1. Pb3SnGe4Te8 [Cm], (40-3) surface: r2SCAN+rVV10 surface energy σ 0.4 J/m2
2. Y₂NF₃ [P4̄m2], (100) surface plane: r2SCAN meta-GGA surface energy σ 0.9 J/m2
3. KAuH3 [P4/mbm], (111) surface: r2SCAN+rVV10 surface energy σ 0.4 J/m2
4. Ta₈MoGa₂Ge [Cccm], (010) surface plane: r2SCAN meta-GGA surface energy σ 2.1 J/m2
5. CuInP₄ [F222], (311) surface plane: r2SCAN meta-GGA surface energy σ 0.6 J/m2
6. Ti2SnC MAX phase [P63/mmc], (10-10) surface: GGA-PBEsol surface energy σ 1.7 J/m2
7. Zr₃B₃N [Cmcm], (010) surface plane: GGA-PBEsol surface energy σ 1.8 J/m2
8. Hg₃Te₂I₂ [I2₁3], (110) surface plane: r2SCAN+rVV10 (remark: may be polar) surface energy σ 0.4 J/m2
9. tetragonal scheelite BiVO₄ [I4₁/a], (112) surface plane: r2SCAN+rVV10 surface energy σ 0.7 J/m2
10. Ga₃OCl₅ [P1̄], (001) surface plane: r2SCAN+rVV10 surface energy σ 0.1 J/m2
11. Sc7B8O3 [P-3m1], (10-18) surface: r2SCAN meta-GGA surface energy σ 2.3 J/m2
12. ordered Sn₀.₂₅Ge₀.₇₅B₃ [Ima2], (011) surface plane: r2SCAN meta-GGA surface energy σ 1.9 J/m2
13. K₆O [P3̄m1], (011̄2) surface plane: r2SCAN meta-GGA (remark: perhaps lowered by a distortion) surface energy σ 0.1 J/m2
14. Th₄OsCSb₂ [P3̄m1], (101̄2) surface plane: r2SCAN meta-GGA surface energy σ 0.9 J/m2
15. ordered BeSn₀.₅Si₀.₅P₂ [I4̄], (112) surface plane: r2SCAN meta-GGA (remark: may be polar) surface energy σ 1.2 J/m2
16. ordered Sr₂AgHg₀.₅Cd₁.₅V₃O₁₂ [C2/c], (011) surface plane: r2SCAN meta-GGA surface energy σ 0.8 J/m2
17. Hf3BeB5 [P-62m], (10-11) surface: GGA-PBEsol surface energy σ 3.8 J/m2
18. TlSc₃Te₅ [C2/m], (100) surface plane: r2SCAN meta-GGA (remark: perhaps lowered by a distortion) surface energy σ 0.3 J/m2
19. Sb₂As [P3̄m1], (011̄1) surface plane: r2SCAN+rVV10 surface energy σ 0.5 J/m2
20. Cu₅S₂Cl₃ [P3m1], (0001) surface plane: r2SCAN meta-GGA surface energy σ 0.0 J/m2
21. NaAlTe₂ [I4/mcm], (110) surface plane: r2SCAN+rVV10 surface energy σ 0.3 J/m2
22. Sc₂RhIr [P4/mmm], (100) surface plane: GGA-PBEsol surface energy σ 2.0 J/m2
23. beta-Y₂Si₂O₇, (111) surface plane: r2SCAN meta-GGA surface energy σ 1.3 J/m2
24. Zn₂AsI [I4̄2d], (102) surface plane: r2SCAN+rVV10 surface energy σ 0.5 J/m2
25. CaLa3Rh8 [R3m], (01-15) surface: r2SCAN meta-GGA surface energy σ 1.6 J/m2
26. HfNb₃C₄ [P3̄m1], (011̄3) surface plane: r2SCAN meta-GGA surface energy σ 2.4 J/m2
27. CsFeF₆ [Cmmm], (111) surface plane: r2SCAN+U (remark: perhaps lowered by a distortion) surface energy σ 0.1 J/m2
28. NbCuGa₂ [P4/mmm], (100) surface plane: r2SCAN meta-GGA surface energy σ 1.8 J/m2
29. CaPd [Cmcm], (010) surface plane: GGA-PBEsol surface energy σ 0.6 J/m2
30. Au₂Cd₃ [P3̄m1], (022̄1) surface plane: r2SCAN+rVV10 (remark: perhaps lowered by a distortion) surface energy σ 1.0 J/m2
31. K₂Sn₂S₃ [I2₁3], (100) surface plane: r2SCAN+rVV10 surface energy σ 0.3 J/m2
32. AlGe₂As [Pmm2], (010) surface plane: r2SCAN meta-GGA (remark: may be polar) surface energy σ 0.9 J/m2